DFT results

rhombohedral BiLa3O6 (space group R-3), Sr atom occupying a La lattice site, 1/12 substitution by r2SCAN -> computed maximum gap around the Fermi energy 2.288 eV, computed energy of the lowest unoccupied state relative to the highest occupied state 0.476 eV
triclinic FSe2 (space group P1), Cl atom occupying a Se lattice site (site 4 of 4), 12.5% Cl-doped by HSE06+D3(BJ) (remark: doubtful: a missing or small moment may come from starting with too little spin, or none) -> computed maximum gap around the Fermi energy 0.777 eV, computed energy of the lowest unoccupied state relative to the highest occupied state 0.000 eV, total magnetic moment per cell 0.000 Bohr magnetons, largest on-site spin moment 0.000 Bohr magnetons
cubic Br6Fr2KY (space group Fm-3m) by DD-r2SCANH -> computed maximum gap around the Fermi energy 6.920 eV, computed energy of the lowest unoccupied state relative to the highest occupied state 6.920 eV
monoclinic ordered Mg0.25Zn0.75S0.5Te0.5 (space group Pm), As atom occupying a Te lattice site (next to 2 Mg and 2 Zn), 25% As-doped by HSE06 -> computed maximum gap around the Fermi energy 1.062 eV, computed energy of the lowest unoccupied state relative to the highest occupied state 0.000 eV